DFT results

LAK ΔSCF on r2SCAN geometries gives an O atom (neighbours Ga at 1.84 Å (which has 4 O), Zn at 2.04 Å (5 O), In at 2.15 Å (5 O), In at 2.50 Å (5 O); 2.38 Å from the defect) at an O vacancy holding one H (charge +1; as H on metal; the missing O was bonded to 3 Ga and 1 Zn; nearest metals Ga at 2.1 Å, Zn at 2.2 Å, Ga at 2.4 Å, Ga at 2.5 Å and Ga at 3.1 Å) in amorphous InGaZnO4 of low density (5.53 g/cm³) (remark: not checked against measurements; a learned potential made the glass; the structure isn't a minimum in HSE06; without the cell's charged background, about 0.2 eV higher per unit of positive charge) a ΔBE(O 1s) relative to the O mean in the defect-free film of 0.38 eV.